compound, space group, system, method, remark, isotropic ⁴³Ca hyperfine coupling a [MHz], axial ⁴³Ca hyperfine coupling b (A∥ = a + 2b) [MHz]
wurtzite AlN, -, "S_N-Ca_Al associate, charge +1, spin 1/2, about Cs symmetry, nucleus: Ca with 4 N at 2.16 to 2.47 Å and 1 S at 2.47 Å, part of the defect, 2.18 Å from the atom with the most spin", HSE06, the isotropic part lacks core polarization, -12.7, -9.56
cubic Y₂O₃, "Ia-3, #206", "Ca_Y-Ca_Y associate, charge -1, spin 1/2, on the Y site with 6 O at a mean 2.28 Å and the Y site with 6 O at a mean 2.28 Å, about C1 symmetry, nucleus: Ca with 6 O at 2.30 to 2.49 Å, part of the defect, 2.49 Å from the atom with the most spin", HSE06, this charge is never the stable one; the isotropic part lacks core polarization, 1.43, -0.24
wurtzite GaN, P63mc, "Ca on Ga's site next to Mn on Ga's site, charge -1, spin 2, about Cs symmetry, nucleus: Ca with 4 N at 2.22 to 2.26 Å, part of the defect, 3.15 Å from the atom with the most spin", PBEsol on HSE06 geometries, the isotropic part lacks core polarization, -0.24, -0.15
monoclinic Ga₂O₃, -, "Ca_Ga-Al_Ga associate, charge 0, spin 1/2, on the Ga site with 6 O at a mean 2.00 Å and the Ga site with 6 O at a mean 2.00 Å, about C1 symmetry, nucleus: Ca with 6 O at 2.14 to 2.32 Å, part of the defect, 2.32 Å from the atom with the most spin", HSE06, the isotropic part lacks core polarization, 2.74, -0.17